formula, system, method, remark, result
"methyl-terminated amorphous SiO₂ with residual OH (2.8 Si-CH₃ and 1.4 OH per nm²), a model of SiOCH", "reaction Ru(tmm)(CO)3 → Ru(tmm)(CO)2* + CO (Ru(tmm)(CO)3 = tricarbonyl(trimethylenemethane)ruthenium) at a full inhibitor layer of acetic acid (bound by AcOH + OH* → C2H3O2* + H2O; 0.7 per nm²), 1.45 nm² cell", rev-vdW-DF2//r2SCAN+rVV10, not checked against measurements; an unconfirmed saddle; one patch of a glass that a learned potential made; the slab may have a lower form, "transition-state level, with the zero of energy at the separated reactants 1.28 eV; activation energy from the adsorbed state 1.74 eV; change in transition-state energy due to the inhibitor (inhibited − uninhibited, most favorable site on each) 0.08 eV"
Mo((CH3)3CN)(NH2) adsorbed on Mo/N-terminated β-Mo2N(001), -, r2SCAN+rVV10//rev-vdW-DF2, the same calculation in rev-vdW-DF2 missed its lab check; the program warned about an electronic state, formation energy w.r.t. Mo(s) + CH₄(g) + NH₃(g) + H₂(g) 1.08 eV
clean wz-ZnO(10-10) surface, "surface Zn atom (bonded to 3 O, and to Cl of the adsorbate; level with the adsorbate-free surface's top heavy atom; one of 4 alike) beside the adsorbed product of the step HfCl4 → HfCl3* + Cl*, coverage 0.75 per nm²", r2SCAN+rVV10, the product may have lower forms, minimum bond distance r_min(Zn–O) 1.85 Å; longest Zn–O bond 2.03 Å; r(Zn_surf–Cl_ads) 2.38 Å
hydroxylated (0001) surface of α-Al₂O₃ at a bridging OH coverage of 15.3 nm⁻², "band of the antisymmetric Si-H stretch of SiH3 bonded to O (2 modes per cell) at the reacting site after the step O-H* + SiH3(NSi2H6) → O-SiH3* + disilazane, 1.4 nm² cell", r2SCAN+rVV10, the product may have lower forms, average interatomic distance in the bonds that stretch 1.488 Å; Cartesian force constant of the bonded pair projected onto the bond axis 15.8 eV/Å²